[PBEsol] Fe₂SbO (space group No. 74): density of states within about 0.2 eV of the Fermi level = 1.001 states/eV per atom, largest spin moment on one atom = 2.288 μB
[PBEsol] SrMg₃SiN₄ (space group No. 8): bulk modulus = 116 GPa
[vdW-DF2] CsNaZn2P2 (space group P4mm): volume = 26.3 Å³ per atom
[r2SCAN] Ag2MnGeSe4 (space group I-42m): elastic constant C44 = 17.43 GPa, largest spin moment on one atom = 4.440 μB, Poisson's ratio (Hill average) = 0.379, longitudinal speed of sound in a polycrystal = 3.676 km/s, transverse speed of sound in a polycrystal = 1.622 km/s, elastic Debye temperature = 185.1 K